- V3AlC2 in P63/mmc, N substituting for C, 1 in 16: DFT (r2SCAN) substitution energy E_sub -1.02 eV